Calculated properties

Formula; Space group; Theory; Frequency of the highest optical mode at q = 0 neglecting LO–TO splitting [cm-1]
PdTe2; P6_3mc, No. 186; r2SCAN; 186
Co2Ga3; I4/mmm, No. 139; r2SCAN; 289